Q: What does r²SCAN+rVV10 give for a film of MgPd(111) [Pm-3m] on HoS(100) [Fm-3m]?
A: The separation work is 1.96 J/m2, the shortest film–substrate distance is 2.46 Å and the contact potential difference Φ(MgPd) − Φ(HoS) is 1.98 eV.

Task: estimate the r²SCAN+rVV10 result for Fm-3m Au(111) on P-3m1 CaO2H2(0001) (remark: this method failed a lab check: work of separation).
Answer: separation work 0.428 J/m2

Q: What does r²SCAN+rVV10 give for a film of InGaSb2(100) [P-4m2] [zincblende (110)] on BiOF(001) [P4/nmm]?
A: The separation work is 0.351 J/m2, the shortest film–substrate distance is 2.32 Å and the interface dipole potential step ΔV is 0.449 eV.

Task: estimate the r²SCAN+rVV10 result for a film of Bi2Te2S(0001) [R-3m] on CaMg2As2(0001) [P-3m1].
Answer: separation work 0.475 J/m2, shortest film–substrate distance 2.96 Å and interface dipole potential step ΔV 0.468 eV

Q: What does r²SCAN+rVV10 give for a film of Mg(0001) [P63/mmc] on Ta3B2(100) [P4/mbm]?
A: The separation work is 2.46 J/m2, the shortest film–substrate distance is 2.36 Å and the contact potential difference Φ(Mg) − Φ(Ta3B2) is -0.435 eV.

Task: estimate the r²SCAN+rVV10 result for Pm-3n V3Sb(100) on Pm-3m Ni3Ge(100).
Answer: separation work 4.82 J/m2, shortest film–substrate distance 2.18 Å and contact potential difference Φ(V3Sb) − Φ(Ni3Ge) -1.41 eV

Task: estimate the r²SCAN+rVV10 result for a film of BN(0001) [P63/mmc] on MgTiO3(0001) [R-3].
Answer: separation work 0.520 J/m2, shortest film–substrate distance 2.49 Å and interface dipole potential step ΔV -0.533 eV

Q: What does r²SCAN+rVV10 give for a film of Xe(110) [Fm-3m] on GdTaO4(11-1) [P2/c], coincidence cell 3?
A: The separation work is 0.143 J/m2, the shortest film–substrate distance is 3.42 Å and the interface dipole potential step ΔV is -0.0758 eV.

Q: What does r²SCAN+rVV10 give for a film of AlInAs2(100) [P-4m2] [zincblende (110)] on Li3TaO4(001) [C2/c], coincidence cell 2?
A: The separation work is 0.865 J/m2, the shortest film–substrate distance is 1.75 Å and the interface dipole potential step ΔV is 1.35 eV.

Q: What does r²SCAN+rVV10 give for a film of Ba4Sb2O(001) [I4/mmm] on LiI(100) [Fm-3m]?
A: The separation work is 0.347 J/m2, the shortest film–substrate distance is 2.72 Å and the interface dipole potential step ΔV is -0.396 eV.

Task: estimate the r²SCAN+rVV10 result for a film of Au(111) [Fm-3m] on SnO2(100) [P42/mnm], coincidence cell 3 (remark: this method failed a lab check: work of separation).
Answer: separation work 0.805 J/m2

Task: estimate the r²SCAN+rVV10 result for a film of MgAu(100) [Pm-3m] on InGaZnO4(11-20) [R3m] (remark: this method failed a lab check: work of separation).
Answer: separation work 1.89 J/m2

Q: What does r²SCAN+rVV10 give for a film of Y2SiO5(11-1) [C2/c] on CaCO3(10-14) [R-3c]?
A: The separation work is 1.26 J/m2, the shortest film–substrate distance is 2.21 Å and the interface dipole potential step ΔV is -0.243 eV.

Task: estimate the r²SCAN+rVV10 result for the MgMoTeO6 homobilayer.
Answer: interfacial work of separation 0.514 J/m2, interlayer shear stiffness 47.9 GPa/nm and interlayer distance between facing atomic planes 1.27 Å

Task: estimate the r²SCAN+rVV10 result for the VS2 homobilayer (remark: this method failed a lab check: work of separation).
Answer: interfacial work of separation 0.323 J/m2

Task: estimate the r²SCAN+rVV10 result for P-6m2 NbN(10-11) on Fm-3m Co2MnSi(110).
Answer: separation work 3.87 J/m2, shortest film–substrate distance 2.54 Å and contact potential difference Φ(NbN) − Φ(Co2MnSi) -1.02 eV

Task: estimate the r²SCAN+rVV10 result for a Co(0001) coating on brookite-structured TiO2(110) (remark: this method failed a lab check: a work of adhesion's change between two substrates).
Answer: ideal work of separation (W_sep) 1.12 J/m2, adhesion work (no more than twice the surface energy of the metal) 1.12 J/m2 and wetting angle 124 deg

Q: What does r²SCAN+rVV10 give for a film of TaC(100) [Fm-3m] on Nb(110) [Im-3m]?
A: The separation work is 4.04 J/m2, the shortest film–substrate distance is 2.16 Å and the contact potential difference Φ(TaC) − Φ(Nb) is -0.933 eV.

Task: estimate the r²SCAN+rVV10 result for I-42d AgInSe2(110) on F-43m GaSb(110).
Answer: separation work 1.10 J/m2, shortest film–substrate distance 2.45 Å and interface dipole potential step ΔV 0.340 eV

Task: estimate the r²SCAN+rVV10 result for a film of Se(10-10) [P3121] on Nb2O5(001) [C2/c].
Answer: separation work 0.289 J/m2, shortest film–substrate distance 2.78 Å and interface dipole potential step ΔV -0.455 eV

Task: estimate the r²SCAN+rVV10 result for Fd-3m Lu2Sn2O7(110) on Fm-3m Li2S(110).
Answer: separation work 0.871 J/m2, shortest film–substrate distance 1.82 Å and interface dipole potential step ΔV -0.0539 eV

Task: estimate the r²SCAN+rVV10 result for P-3m1 SrMg2As2(10-11) on P4/nmm PbBrF(001).
Answer: separation work 0.400 J/m2, shortest film–substrate distance 2.66 Å and interface dipole potential step ΔV -0.630 eV

Task: estimate the r²SCAN+rVV10 result for a film of W2C(010) [Pbcn] on MgAg(111) [Pm-3m].
Answer: separation work 3.10 J/m2 and shortest film–substrate distance 2.19 Å

Task: estimate the r²SCAN+rVV10 result for P42/mnm IrO2(110) on P-6m2 WC(10-10).
Answer: separation work 2.40 J/m2, shortest film–substrate distance 1.46 Å and contact potential difference Φ(IrO2) − Φ(WC) 0.612 eV